Calculated properties

We ran r²SCAN on a neutral As monovacancy (site 2 of 3) in monoclinic Y6PAs5 (C2/m) (36-atom host supercell) and found that its average outward breathing displacement of the defect's nearest neighbours is 0.056 Å and its maximum atomic displacement in the host lattice is 0.070 Å. We ran WC on the (001) surface of ScNbGe (I4/mmm) (22.2 Å film) and found that its electronic DOS in a window of about ±0.2 eV centered on the Fermi energy is 0.944 states/eV per atom. When a Ga substitutional on Sn in orthorhombic Zr5SnGe2 (Fmmm) (site fraction 1/4) is calculated with HSE, the electronic DOS in a window of about ±0.4 eV centered on the Fermi energy is 0.716 states/eV per atom. When hR24-WB3 (R-3m) is calculated with HSE, the electronic DOS in a window of about ±0.4 eV centered on the Fermi energy is 0.076 states/eV per atom.